First-principles data

AlW3Nb2 (R-3m) / HSE12s / calculated band gap 0.00 eV
Au5Mn (P-62m), [0001], [1-100] shear strain component = +4.5% / r2SCAN+rVV10 / DOS near EF (about ±0.2 eV) 0.334 states/eV per atom / spin polarization near EF -19.87 % / largest local magnetic moment (spin contribution) 4.398 μB / strain-induced change in total energy 2.995 meV per atom / shear stress 1.297 GPa
ordered Hf3Te0.5Se1.5 (Amm2), +0.5% (001) biaxial strain / r2SCAN+rVV10 / volume per atom 22.3 Å^3/atom
Ga2Co3MnW2 (I4mm) / DFT (PBEsol) / net magnetic moment μ 0.13 μB/atom
Ni3Pt (R-3m) / hybrid DFT (HSE06) / calculated band gap 0.00 eV
GaPdRh2 (I4/mmm) / hybrid DFT (HSE06) (remark: doubtful: it includes the strain energy of another functional's geometry) / enthalpy of formation -0.39 eV/atom
Sn2AuIn2 (P3m1) / SOGGA / enthalpy of formation -0.07 eV/atom
ordered Al0.5Ga1.5Se3 (Cm) / DFT (PBEsol) / orientationally averaged effective hole mass (harmonic average) 0.418 m₀ / G_Hill 14.68 GPa / Young's modulus (Voigt–Reuss–Hill average) 36.90 GPa / maximum zone-centre phonon frequency ω_max of the modelled cell 410.3 cm-1 / E_mix (ref. Ga2Se3 and Al2Se3, both I41md) 1.376 meV per atom / ν_VRH 0.257
Zr2Al (I4/mmm) / DFT (r2SCAN) / DOS near EF (about ±0.2 eV) 0.777 states/eV per atom / ⟨vF⟩ 3.927 10⁵ m/s / isotropically averaged Drude plasma energy 4.557 eV / in-plane Drude plasma frequency 4.904 eV / unscreened plasma frequency along c 3.768 eV / direction-averaged ρλ 11.42 10⁻¹⁶ Ω m²
Mo4ZrNb (F-43m) / EV93 / calculated band gap 0.00 eV
ordered SrIrZn0.5Cd1.5 (Pm) / MACE-MPA-0 (machine-learned potential) / G_Hill 20.46 GPa / Young's modulus (Voigt–Reuss–Hill average) 53.96 GPa / maximum zone-centre phonon frequency ω_max of the modelled cell 174.6 cm-1 / E_mix (ref. SrIrZn2 and SrIrCd2, both R3m) 1.463 meV per atom / ν_VRH 0.319 / polycrystalline longitudinal sound velocity 3.116 km s⁻¹
La2Ba2O2SeS2 (C2/m) / r2SCAN+D3(BJ)-ATM / electron effective mass 0.74 m₀
SnMgN2 (R3m) / DFT (PBEsol) (remark: without LO-TO splitting) / highest Γ-point phonon frequency 666 cm-1
ZnBa2Te2F2 (P-4m2) / GLLB-SC / orientationally averaged effective hole mass (harmonic average) 0.759 m₀
CuRhLa2C (P4/mmm) / PET-MAD-S 1.6 (machine-learned potential) / bulk modulus B 100 GPa
AuNbHf2 (P4/mmm) / TM / DOS near EF (about ±0.2 eV) 0.929 states/eV per atom / ⟨vF⟩ 4.212 10⁵ m/s
BaVAsO6 (P312) / r2SCAN+D3(BJ) / volume per atom 13.6 Å^3/atom
Al2Ga2N3As (Pmm2) / DFT (r2SCAN) / volume per atom 13.3 Å^3/atom
NiPSe3 (C2/m), +2.4% (001) biaxial strain / rVV10 (remark: not the ground state) / DOS near EF (about ±0.2 eV) 0.490 states/eV per atom / spin polarization near EF 18.00 % / largest local magnetic moment (spin contribution) 1.061 μB / strain-induced change in total energy 10.06 meV per atom / mean biaxial stress (tension positive) 2.958 GPa
Hg6CdSe5Te2 (R3m) / DFT (PBEsol) / min. optical phonon freq. at Γ (imag. as negative) 13.95 cm-1
Cu3Ir (I4/mmm) / DFT (r2SCAN) / enthalpy of formation 0.14 eV/atom
ordered CdS0.25Te0.75 (Cm) / DFT (PBEsol) / min. optical phonon freq. at Γ (imag. as negative) 28.38 cm-1
Ag3SO4F (P-43m), -3% strain applied along the [110] axis / r2SCAN+D4 / strain-induced change in total energy 0.996 meV per atom / uniaxial stress σ (positive in tension) -0.821 GPa
Au3Ag2Ca (R3m) / DFT (r2SCAN) / calculated band gap 0.00 eV